Computed values

PdAu2Ag (space group #10) was studied in DFT (PBE), where its density of states within about 0.4 eV of the Fermi level equals 0.336 states/eV per atom.
ThPt2Si2 (space group Immm) (under -1.2% of biaxial strain in the (100) plane) was studied in DFT (r2SCAN), where its density of states within about 0.4 eV of the Fermi level equals 0.469 states/eV per atom.
Pt4Al3Ge (space group #146) was studied in DFT (PBEsol), where its density of states within about 0.4 eV of the Fermi level equals 0.239 states/eV per atom.
Within rev-vdW-DF2, the neutral point defect V_Ca in Ca6BiSiN2 (space group #225) (cell size N_atoms = 40) is found to have a density of states within about 0.4 eV of the Fermi level of 0.616 states/eV per atom.